DFT results

Hg₅CdTe₆ (P1, No. 1)
functional: r²SCAN
lattice parameter a: 4.653 angstrom
b: 8.042 angstrom
cell length c: 12.28 angstrom

ZnPbTe₂ (R3m, No. 160), two-dimensional crystal, 1L nanosheet
functional: rVV10
enthalpy of formation: -0.1 eV/atom

ordered HfSe₁.₅Te₀.₅ (P3m1, No. 156)
functional: LDA
DOS near EF (about ±0.4 eV): 0.213 states/eV per atom

SrZnGa (P63/mmc), (11-20) surface, 9.1 Å film
functional: PBEsol
work function φ: 3.4 eV